At the DFT-HSE06 level, an iron substitutional on gallium complexed with the nitrogen self-interstitial in gallium nitride (GaN) (charge +2, spin 2, about C1 symmetry, nucleus: Ga with 4 N at 1.93 to 1.96 Å, 3.2 Å from the atom with the most spin, mean of 2 alike) (remark: may be spin-contaminated) shows a quadrupole coupling eQVzz/h of ⁶⁹Ga of -7.59 MHz, a field-gradient asymmetry η of 0.35, a net spin on the atom (in its Voronoi cell) of 0.010 electrons, a net s spin on the atom (in its PAW sphere) of 0.002 electrons, a net p spin on the atom (in its PAW sphere) of 0.005 electrons and a net d spin on the atom (in its PAW sphere) of 0.004 electrons. According to DFT-HSE06, Nb on Ga's site in beta-Ga2O3 (C2/m) (charge +1, spin 1/2, on the Ga site with 6 O at a mean 2.00 Å, about Cs symmetry, nucleus: Ga with 4 O at 1.82 to 1.88 Å, 3.49 Å from the atom with the most spin, mean of 2 alike) has a quadrupole coupling eQVzz/h of ⁶⁹Ga of 18.8 MHz, a field-gradient asymmetry η of 0.48, a net spin on the atom (in its Voronoi cell) of 0.001 electrons and a net s spin on the atom (in its PAW sphere) of 0.001 electrons.